DFT results

According to r2SCAN, Sr2IrAgC [P4/mmm] has a reflectance (λ = 450 nm) of 40 %, a reflectance (λ = 550 nm) of 45 %, a reflectance (λ = 633 nm) of 45 % and a reflectance (λ = 650 nm) of 43 %.

At the r²SCAN+U level, orthorhombic CaMnO4B [Pnma] shows an on-site magnetic moment m_Mn of 3.30 μ_B.

At the r²SCAN+rVV10 shifted to the HSE06 gap level, LiUI4Br2 [C2/m] shows a refractive index n at 39° from [100] (λ = 589 nm) of 2.40, a refractive index along the b axis at 589 nm of 2.80 and a n (λ = 589 nm, E at 43° to c) of 2.87.

According to r2SCAN, tetragonal yttrium tin germanide Y8Sn5Ge [I-4] has a N_4d(E_F) of Y in states/(eV·Y atom) of 0.15, a N_5s(E_F) of Sn in states/(eV·Sn atom) of 0.001, a N_5p(E_F) of Sn in states/(eV·Sn atom) of 0.009, a N_4s(E_F) of Ge in states/(eV·Ge atom) of 0.001 and a N_4p(E_F) of Ge in states/(eV·Ge atom) of 0.007.

According to r2SCAN, monoclinic NbSr7Si2N9 [P21/m] has a 11 component of the elastic stiffness tensor in Voigt notation of 157 GPa, a 12 component of the elastic stiffness tensor in Voigt notation of 53.3 GPa, a 13 component of the elastic stiffness tensor in Voigt notation of 76.1 GPa, a 22 component of the elastic stiffness tensor in Voigt notation of 177 GPa, a 23 component of the elastic stiffness tensor in Voigt notation of 39.9 GPa and a 33 component of the elastic stiffness tensor in Voigt notation of 169 GPa.

At the r²SCAN+rVV10 level, C8H6O5Zn [C2/c] shows an average electron effective mass of 12.00 m₀.

According to r²SCAN+rVV10, Pb2ThCl8 [Cm] has an electron density-of-states effective mass of 1.8 m₀, an effective conduction band density of states (300 K) of 6.1e+19 per cm³, an energy separation to the next conduction band of 0.45 eV, a hole effective mass of 1.3 m₀, a hole DOS mass m_dh of 3.3 m₀ and an effective density of states at the valence band edge at 300 K of 1.5e+20 per cm³.

According to r2SCAN, orthorhombic intermetallic La2Mg4RhCu [Amm2] has a bulk modulus of 51 GPa.